First-principles data

According to PBEsol ΔSCF on HSE06 geometries, a Si atom (bonded to 1 H at 1.46 Å and 3 O at 1.60 to 1.66 Å; bonded to the added H; 1.4 Å into the amorphous SiO2 from the interface) at interstitial H (charge -1; 1.5 Å into the amorphous SiO2 from the interface) in a stack of monoclinic HfO2(001)/amorphous SiO2 stack (remark: atoms' shifts narrowly missed their lab check; one small model of the interface; atoms move off their sites; the frozen core made Si's shifts 12% too large in test molecules) has a core-level shift (CLS) of Si 2p from its mean binding energy inside the pristine (defect-free) amorphous SiO2 of -1.97 eV, an initial-state term of the Si 2p XPS chemical shift, measured from the mean peak position within the amorphous SiO2 layer of the model without the defect of -1.45 eV and a Si 2p CLS, screening part (ref. mean line inside defect-free a-SiO2) of -0.52 eV.